Q: What does r²SCAN give for Ca8Zn6CdIn [Cmmm, #65]?
A: The density is 3.841 g/cm³ and the mean distance to the nearest neighbour is 3.192 Å.

Q: What does r²SCAN give for SrCuSeF [P4/nmm, #129] (+1.5% (001) biaxial strain)?
A: The median energy of the optical transitions is 6.008 eV, the energy relative to the unstrained cell is 2.377 meV/atom and the mean in-plane stress, positive in tension is 1.456 GPa.

Task: estimate the GGA-PBEsol result for Ni3Pd [I4/mmm, #139].
Answer: density 10.17 g/cm³, mean distance to the nearest neighbour 2.535 Å, lattice constant a 3.589 Å, lattice constant c 14.33 Å and mean distance from the Pd site to its 12 nearest neighbours 2.536 Å

Task: estimate the MS1 result for Cd2Al2SiGeO8F2 [C2, #5].
Answer: volume 11 Å³ per atom

Q: What does GGA-PBEsol give for Ti3NbCu2 [P4/mmm] (+2.4% biaxial strain in the (100) plane)?
A: The lattice constant c is 9.186 Å, the density is 6.777 g/cm³, the mean distance to the nearest neighbour is 2.669 Å, the shortest distance from Ti to its first shell of neighbours is 2.647 Å, the longest distance from Ti to its first shell of neighbours is 3.258 Å and the strain normal to the (100) plane is -5.057 %.

Q: What does GGA-PBEsol give for ScPS2Se2 [P1, #1]?
A: The density is 3.460 g/cm³, the mean distance to the nearest neighbour is 2.175 Å, the lattice constant a is 5.486 Å, the lattice constant b is 5.490 Å, the lattice constant c is 6.068 Å and the mean distance from the Sc site to its 4 nearest neighbours is 2.603 Å.

Q: What does M06-HF give for C10H6Te2 [P-1, #2] (-3.6% (001) biaxial strain)?
A: The calculated smallest direct gap is 7.877 eV.

Q: What does r²SCAN give for HgTl2PbBr4 [C2/m, #12] (-1.5% (100) biaxial strain)?
A: The volume is 34 Å³ per atom.

Task: estimate the HSE06 result for Mn3Sn [P63/mmc].
Answer: calculated band gap 0.0 eV

Q: What does SevenNet-l3i5 (machine-learned potential) give for VRuCoGa [F-43m, #216] (remark: without LO-TO splitting)?
A: The highest zone-center phonon frequency is 195 cm⁻¹.

Q: What does GGA-PBEsol give for Sc2Cr2CSi2 [C2/m, #12] (at 8 gigapascals)?
A: The density of states within about 0.2 eV of the Fermi level is 0.366 states/eV per atom.

Q: What does HSE06 give for CrTi5ZrN7 [R3m]?
A: The net magnetic moment is 0.1 μB per atom.

Task: estimate the mBEEF result for Co4CuAg [P4/mmm, #123].
Answer: density of states within about 0.2 eV of the Fermi level 0.802 states/eV per atom, spin polarisation near the Fermi level -67.22 % and largest spin moment on one atom 1.884 μB

Task: estimate the PBEsol+DMFT result for Ba2CuO2F2 [I4/mmm] (at 4 GPa).
Answer: calculated band gap 0.7 eV

Task: estimate the optPBE-vdW result for BiSb7O12 [P1].
Answer: calculated smallest direct gap 2.434 eV

Q: What does EAM (force field) give for Ta3AgAu [Fmm2] (Fmm2 order) (remark: doubtful: it relaxed to a cell whose proportions differ from the given one's by over 8%)?
A: The volume is 18 Å³ per atom.